DFT results

At the PBEsol level, a (1 0 1)-oriented tetragonal Mn5Nb4Ta surface (No. 123) (8.9 Å thin film) shows a surface energy of 3.46 J/m2.
At the OFR2 level, tetragonal Ni3CoRh12 (No. 123) (remark: doubtful: it includes the strain energy of another functional's geometry) shows a formation energy of 0.05 eV/atom.
At the r2SCAN level, the Bi_Sn defect in a sheet of Sn2GeS2Se4 (16.7% Bi-doped) shows a work function of 6.22 eV.
At the PBEsol level, a (10-10)-oriented hexagonal Zn6HfSc2 surface (No. 191) (19.3 Å thin film) shows a work function of 4.23 eV.
At the HSE06 level, the S_O defect in cubic SrBa2SeO6 (No. 225) (1 of 24 replaced) shows a theoretical widest gap near the Fermi level of 4.048 eV and a theoretical gap between filled and empty levels of 4.048 eV.
At the r2SCAN+rVV10 level, a (1 1 0)-oriented L21 SnPd2Mn surface (4.5 Å thin film) shows a work function of 4.34 eV.
At the LDA level, 2H-tungsten diselenide shows a theoretical widest gap near the Fermi level of 0.816 eV and a theoretical gap between filled and empty levels of 0.816 eV. Experimentally, WSe2 (P63/mmc) has a band gap of 1.2 eV (n-type).
At the r2SCAN level, the Cu_Au defect (site 2 of 2) in orthorhombic AgAu2Sr5 (No. 69) (1 of 8 replaced) shows a density of states within about 0.4 eV of the Fermi level of 0.628 states/eV per atom.
At the vdW-DF-cx level, trigonal Sn5Cu4Au2Pd (No. 156) shows a density of states within about 0.4 eV of the Fermi level of 0.412 states/eV per atom.
According to vdW-DF2, monoclinic ReMoS4 (No. 8) (remark: doubtful: it includes the strain energy of another functional's geometry) has a formation energy of -0.59 eV/atom.
At the HSEsol level, a (1 1 1)-oriented L12 Rh3Ti surface (11.0 Å thin film) shows a density of states within about 0.2 eV of the Fermi level of 0.628 states/eV per atom.
According to r2SCAN, the (100) surface of Mg2Cd3Se2Te3 (I-4m2) (4.5 Å film) has a surface energy of 0.30 J/m2.
According to revTPSS, the neutral V_Si defect (site 1 of 5) in orthorhombic SiSn (No. 44) (supercell size: 30 atoms, chemical potential limit: Sn-rich) (remark: doubtful: it includes the strain energy of another functional's geometry) has a formation energy of 1.80 eV.
At the TM level, a (0 0 1)-oriented cubic SnAuSb surface (No. 198) (6.6 Å thin film) (remark: doubtful: it includes the strain energy of another functional's geometry) shows a surface energy of 0.65 J/m2.
At the r2SCAN level, the F_O defect (3-fold site) in orthorhombic Cu2SrO3 (No. 65) (5.56% F-doped) shows a lattice constant a of 3.965 Å, a lattice constant b of 11.48 Å, a lattice constant c of 3.497 Å, a mean distance from the doped site to its 3 nearest neighbours of 2.089 Å and a change in volume per atom of 0.613 %.
At the r2SCAN+SOC level, the Cd_Ga defect in tetragonal Ga2YLa (No. 123) (1 of 16 replaced) shows a density of states within about 0.4 eV of the Fermi level of 0.538 states/eV per atom.
At the r2SCAN+rVV10 level, a neutral In vacancy (site 4 of 5) in In5AlN2As4 (P3m1) (36-atom cell, from the pure elements) (remark: doubtful: it includes the strain energy of another functional's geometry) shows a formation energy of 2.28 eV.
According to r2SCAN-L, Sb substituting for Ru in Ru2Al3 (I4/mmm) (1 in 10) has a substitution energy of 3.56 eV.
At the r2SCAN+rVV10 level, trigonal Mo3TiS2Te6 (No. 156) shows a density of states within about 0.4 eV of the Fermi level of 0.265 states/eV per atom.
According to HSE06, a (1 0 0)-oriented tetragonal Zn3BeTe4 surface (No. 121) (14.9 Å thin film) has an electron affinity of 4.22 eV.
According to PBEsol, a (1 0 0)-oriented orthorhombic Zn2CuAu surface (No. 59) (8.8 Å thin film) (remark: doubtful) has a density of states within about 0.2 eV of the Fermi level of 0.393 states/eV per atom.
At the r2SCAN level, trigonal GaRaAs (No. 156) shows a formation energy of -0.76 eV/atom.
At the HSE06 level, the (100) surface of InGaAs2 (P-4m2) (14.5 Å film) shows a surface energy of 0.57 J/m2.
At the optPBE-vdW level, the S_O defect in infinite-layer CuCaO2 (1 of 16 replaced) shows a density of states within about 0.4 eV of the Fermi level of 0.213 states/eV per atom.
At the PBEsol+D3(BJ) level, tetragonal Ga4Ca (No. 139) shows a theoretical band gap of 0.00 eV.
According to r2SCAN, the neutral V_Ti defect (next to 7 Co, 1 Ta and 6 Ti) in orthorhombic Co5TaTi6 (No. 71) (24 atoms per supercell) has a density of states within about 0.4 eV of the Fermi level of 0.704 states/eV per atom, a spin polarisation near the Fermi level of 18.52 % and a largest spin moment on one atom of 1.178 μB.
At the HSE06 level, trigonal Ni3Ru5 (No. 156) shows a density of states within about 0.2 eV of the Fermi level of 0.641 states/eV per atom.
At the LDA level, the (001) surface of PdSe2 (Pa-3) (12.5 Å film) (remark: doubtful) shows a density of states within about 0.2 eV of the Fermi level of 0.488 states/eV per atom.
At the HSE06 level, orthorhombic Al6Cu2Ni3Co (No. 38) shows a density of states within about 0.4 eV of the Fermi level of 0.256 states/eV per atom.
At the HSE06 level, monoclinic MnCr3O8 (No. 8) shows a largest spin moment on one atom of 2.716 μB.
At the HSE06 level, the W_Cu defect in delafossite copper indium oxide (1 of 7 replaced) (remark: doubtful: the run may have ended in a false, metastable or unconverged electronic or spin state) shows a theoretical widest gap near the Fermi level of 0.647 eV, a theoretical gap between filled and empty levels of 0.647 eV, a net spin moment of the cell of 1 μB and a largest spin moment on one atom of 0.618 μB.
At the HISS level, a (110) surface slab of Ni4PtFeMn4 (thickness ≈ 9 Å, indices referred to the ordered cell, Pd substituted for the outermost Mn) shows a theoretical band gap of 0.00 eV.